| crystal | space group | system | method | remark | result |
|---|---|---|---|---|---|
| a-InGaZnO (In:Ga:Zn = 2:3:1) | - | Ga atom (bonded to 5 O; 3.56 Å from the defect) at an O vacancy holding one H (charge +1; as H on metal; the missing O was bonded to 1 In and 2 Ga; nearest metals Ga at 1.8 Å, In at 2.2 Å, Ga at 2.9 Å, Ga at 3.4 Å and Ga at 3.6 Å) | LAK on r2SCAN geometries | such values missed their lab check; a learned potential made the glass; includes a lasting rearrangement of the glass | quadrupole coupling C_Q of ⁷¹Ga 10.8 MHz |
| clean Ru(0001) surface | - | MoCl5 adsorbed on a full inhibitor layer of butylphosphonic acid (bound by BuPO3H2 → PC4H10O3* + ½ H2; 5.7 per nm²), 1.57 nm² cell | transition-state theory on rev-vdW-DF2//r2SCAN+rVV10 | not checked against measurements; each molecule is taken to wait as the bound ion; the adsorbed precursor is ionized, so this holds only at about one per cell; the reference layer relaxed to a lower form; with estimated vibrations | Arrhenius activation energy of molecular desorption (400 °C) 1.44 eV; log10 of the rate constant of molecular desorption in s⁻¹ (250 °C) 2.9; log10 of the rate constant of molecular desorption in s⁻¹ (400 °C) 6.1; log10 of the rate constant of molecular desorption in s⁻¹ (550 °C) 8.0 |
| gaseous C2F3 | - | name: trifluorovinyl radical | ωB97X-D3(BJ) | - | zero-point energy 0.466 eV; lowest harmonic wavenumber 212 cm-1; highest harmonic wavenumber 1883 cm-1 |
| alpha-Al2O3 | No. 167 | In at the Al position (In_{Al}), charge -1, spin 1/2, about C3 symmetry | PBEsol on HSE06 geometries | this charge is never the stable one | net spin on all the Al atoms 0.08 electrons; net spin on all the In atoms 0.34 electrons; net spin on all the O atoms 0.58 electrons |
| surface reaction cyclo[C(CH3)(SiCl)CHCHCHCH](ads) → cyclo[C(CH3)(Si)CHCHCHCH](ads) + Cl(ads) on PtSi(011) (Si termination, b < a < c setting) | - | - | harmonic transition-state theory on optB88-vdW//rev-vdW-DF2 | the same calculation in rev-vdW-DF2 missed its lab check on barriers; the surface itself rearranges | log10 of the forward rate constant in s⁻¹ (200 °C) 8.9; log10 of the forward rate constant in s⁻¹ (300 °C) 9.6; log10 of the forward rate constant in s⁻¹ (400 °C) 10.0 |
| gaseous Sn(OH) | - | name: hydroxotin | CCSD(T)//ωB97X-D3(BJ) | not checked against measurements | vertical ionization energy 6.88 eV; adiabatic ionization energy 6.71 eV; vertical electron affinity 0.77 eV; adiabatic electron affinity 0.87 eV; anion vertical detachment energy 0.93 eV |
| neutral Si atom interacting with a neutral Cr atom in vacuum | - | lowest electronic state found, relative to the separate atoms | scalar-relativistic PBE0 | not checked against measurements | interaction energy (1 Å apart) 63.72 eV; interaction energy (1.1 Å apart) 39.83 eV; interaction energy (1.2 Å apart) 25.01 eV; interaction energy (1.3 Å apart) 15.75 eV; interaction energy (1.4 Å apart) 9.842 eV; interaction energy (1.5 Å apart) 5.953 eV |
| gas-phase dissociation Ti(CF3)(OMe)3 → Ti(CF3)(OMe)2 + OCH3 | - | - | PBE0-D3(BJ)//ωB97X-D3(BJ) | not checked against measurements | bond dissociation energy at 0 K 4.02 eV |
| an isolated pair of neutral Cl and I atoms | - | lowest electronic state found, spin-unrestricted | scalar-relativistic r2SCAN | - | expectation value of S² (0.25 Å apart) 2.01; expectation value of S² (0.3 Å apart) 2.36; expectation value of S² (0.35 Å apart) 2.01; expectation value of S² (0.4 Å apart) 2.01; expectation value of S² (0.45 Å apart) 2.01; expectation value of S² (0.5 Å apart) 2.02 |
| C11b MoSi2(110)/Cl/C11b MoSi2(110) junction with 11.3 Cl atoms/nm² | - | listed from the bottom up, close-packed rows parallel | LDA + Landauer transport | the same calculation in r2SCAN missed its lab check on sharp joins of pure metals; an idealized interface; sensitive to the cell, as the crystal has few channels | specific resistance 73.2 fΩ m²; mean electron reflection probability 89.9 %; Landauer conductance per area 0.01228 ×10¹⁵ S/m² |
| dried amorphous SiO2, with strained, exposed Si and 1.4 free OH per nm² | - | Si atom (bonded to 3 H and N) of intact adsorbed SiH3(NiPr2), coverage 0.69 per nm² | HSE06 ΔSCF on r2SCAN+rVV10 geometries | not checked against measurements; one small patch, and a learned potential made the glass; the surface is metastable, as it has a lower form; at best metastable, as a reacted form is lower | core-level Si 2p3/2 binding-energy shift (relative to Si bonded to 3 H and N in gaseous SiH3(NiPr2)) 0.96 eV |
| 2V_S (adjacent, same sublayer) in free-standing monolayer 1T-PtS2 | - | - | r2SCAN+rVV10 | such values missed their lab check | transition level above valence band (-1/-2) 2.66 eV; transition level below conduction band (-1/-2) -0.60 eV; transition level relative to the vacuum level (-1/-2) -4.02 eV |
| wurtzite AlN with Lu on 16.7% of the cation sites | - | (0001) film at +2% biaxial strain, one quasi-random Al40Lu8N48 cell, lowest unconstrained path found for polarization reversal in 48 formula units | HSE06 on r2SCAN+rVV10 geometries | - | computed band gap (at the transition state) 4.2 eV |
| AlMe2Cl adsorbed on fluorinated wurtzite ZnO(10-10), with 11.9 F per nm² | - | coverage 0.75 per nm², reacted: split into AlC2H6 (on F, O and Zn) and Cl (on Zn), 1 Al-Cl bond opened | rev-vdW-DF2//r2SCAN+rVV10 | not checked against measurements; counts from the monomer, though the vapour can be largely dimers; the surface is metastable, as it has a lower form; other products may be lower | reactive adsorption energy from the gas (negative if exothermic) -1.73 eV |
| InGaZnO4 (amorphous) | - | Ga atom (bonded to 4 O; 2.96 Å from the defect) at an O vacancy (charge 0; the missing O was bonded to 1 In and 2 Ga; nearest metals Ga at 1.9 Å, In at 2.2 Å, Ga at 3.0 Å, In at 3.0 Å and Zn at 3.5 Å) | HSE06 on r2SCAN geometries | such values missed their lab check; a learned potential made the glass; includes a lasting rearrangement of the glass | quadrupole coupling C_Q of ⁷¹Ga -27.5 MHz |
| gas-phase dissociation Rh(acac)(cod) → Rh(cod) + acac | - | acac: acetylacetonato, cod: 1,5-cyclooctadiene | r2SCAN-D4//ωB97X-D3(BJ) | not checked against measurements | bond dissociation energy at 0 K 4.42 eV |
| SiCl2SiCl3 on a NiSi(010) surface terminated by both Ni and Si atoms (indexed with b < a < c) | - | - | r2SCAN+rVV10//rev-vdW-DF2 | the same calculation in rev-vdW-DF2 missed its lab check | formation energy (against HCl(g), SiH4(g) and H2(g)) -5.77 eV |
| anatase-phase TiO2 in which 2 Sc and 1 Mo replace Ti atoms in a cell of 8 formula units | - | lowest arrangement found, stress-free, space group Cm | HSE06 on r2SCAN+rVV10 geometries | not checked against measurements | computed band gap 3.3 eV |
| reaction Rh(acac)3* → Rh(acac)2* + acac* on Si-terminated MnP-type RhSi(011) (axes b < a < c) precovered with 2.5 N(CH3)2 per nm² | - | 1.58 nm² cell, acac: acetylacetonate | harmonic transition-state theory on RPBE//rev-vdW-DF2 | a lower path may have been missed; may be too fast, as any rise to the separated fragments isn't counted; the reactant is unbound in this method, so this means little | log10 of the forward rate constant in s⁻¹ (200 °C) -22.6; log10 of the forward rate constant in s⁻¹ (300 °C) -16.9; log10 of the forward rate constant in s⁻¹ (400 °C) -12.9 |
| zinc blende CdTe | No. 216 | 300 K, relaxation-time approximation | r2SCAN + Boltzmann transport (3- and 4-phonon and isotope scattering) | - | phonon mean free path (below which 10% of the heat is carried) 9.1 nm; phonon mean free path (below which 50% of the heat is carried) 170 nm; phonon mean free path (below which 90% of the heat is carried) 1400 nm |
| pristine RuAl(110) | - | surface Al atom (bonded to 6 Ru and 2 Al, and to N and Si of the adsorbate; 0.2 Å above the adsorbate-free surface's top heavy atom) beside reacted SiH2(NMe2)2 (split into C4H12N2Si (on Al and Ru) and 2 × H (on Ru)), coverage 1.00 per nm² | PBEsol ΔSCF on r2SCAN+rVV10 geometries | its lab check passed, but had no case like this; other products may be lower | core-level Al 2p3/2 binding-energy shift (relative to the substrate's own line) 0.62 eV |
| gas-phase reaction Zr2F8 → 2 ZrF4 | - | - | CCSD(T)//PBE0-D3(BJ) | not checked against measurements | dissociation enthalpy at 298 K 104.5 kJ/mol |
| gaseous MoO2Cl(OEt) | - | name: chloro(ethoxo)dioxomolybdenum | ωB97M-V//ωB97X-D3(BJ) | not checked against measurements | vertical ionization energy 11.29 eV; vertical electron affinity 1.11 eV; adiabatic electron affinity 2.08 eV |
| baddeleyite-type HfO2 | - | Sn–vacancy complex (Sn_{Hf}–V_{O}), on the O site with 3 Hf neighbours at a mean 2.08 Å, net spin 0 μB at charge +2 and 1 μB at charge +1, in a metastable form at charge +2 | r2SCAN + one-dimensional multiphonon theory with HSE06 coupling | one charge is never the lowest (negative U); other routes probably dominate; depends on where the coupling is taken; such values missed their lab check badly, and real capture can be far faster | direct multiphonon capture cross-section at 300 K (electron capture at charge +2) 3.5e-17 cm² |
| a Si dangling bond (backed by three O) with added Cl near the interface of SiO2 on Si(001) | - | 3.1 Å into the amorphous SiO2 from interface 1 | DFT-HSE06 | one site in one model; the site was built around H, so may be tight; a lower structure may be missing; not checked against measurements | passivation reaction energy (negative if exothermic) exchanging atoms with Cl2 molecules (Fermi level at mid-gap of Si) -3.69 eV; passivation reaction energy (negative if exothermic) from HCl, releasing 1/2 H2 (Fermi level at mid-gap of Si) -2.71 eV |
| monoclinic As2Se3 | P21/c | Si on Se's site, on the 4e site with 2 As neighbours at a mean 2.43 Å | DFT-HSE06 | a charge may not be stable | transition level above valence band (-1/-2) 1.24 eV; transition level below conduction band (-1/-2) 0.82 eV |
| h-BN | - | C at the B position (C_{B}), at the measured lattice, charge 0, spin 1/2, about C3v symmetry, nucleus: B with 3 N at 1.44 to 1.45 Å, 4.33 Å from the atom with the most spin, mean of 3 alike | DD-PBE0 on HSE06 geometries | - | isotropic ¹¹B hyperfine coupling a 0.72 MHz; axial ¹¹B hyperfine coupling b (A∥ = a + 2b) -0.38 MHz; quadrupole coupling eQVzz/h of ¹¹B 3.70 MHz; net spin on the atom (in its Voronoi cell) 0.007 electrons |
| splitting of CHCHCC* into co-products C2H2* and C2* on the (321) face of molybdenum | - | - | optB88-vdW//rev-vdW-DF2 | the same calculation in rev-vdW-DF2 missed its lab check | activation barrier from the adsorbed reactant 0.89 eV |
| anatase TiO2 | I41/amd | Fe on Ti's site, charge -1, spin 5/2, about D2d symmetry, nucleus: Fe with 6 O at 1.98 to 2.04 Å, part of the defect and with the most spin | r2SCAN on HSE06 geometries | transition-metal guests' couplings missed their lab check; the orbital term is left out, and may be large | isotropic ⁵⁷Fe hyperfine coupling a -16.8 MHz; axial ⁵⁷Fe hyperfine coupling b (A∥ = a + 2b) 0.02 MHz |
| bare Cu(111) surface | - | ordered monolayer of the phosphonic acid C6H2F5O3P (R-PO(OH)2 → RPO3H* + ½ H2, R = pentafluorophenyl) | optB88-vdW on rev-vdW-DF2 geometries | this kind of calculation missed its lab check | packing density with the lowest energy per molecule (out of 2.6, 3.04 and 3.64) 3.64 molecules/nm² |
| Cu2O(100) with 5.6×10¹⁴ cm⁻² bridging OH (copper native oxide model) | - | reaction C2H5O* → C2H4 + OH* at a full inhibitor layer of ethanol (bound by EtOH + OH* → C2H5O* + H2O; 5.6 per nm²), 1.43 nm² cell | transition-state theory on r2SCAN+rVV10 | this method missed its lab check on layers' densities and losses | log10 of the rate constant of desorption of the gaseous product in s⁻¹ (250 °C) 13.0 |
| Langmuir–Hinshelwood reaction H2(a) + Cl(a) → HCl(a) + H(a) on the Si-terminated (011) face of IrSi (Miller indices for b < a < c) | - | - | rev-vdW-DF2 | not checked against measurements | reaction energy (each species adsorbed separately) 0.73 eV |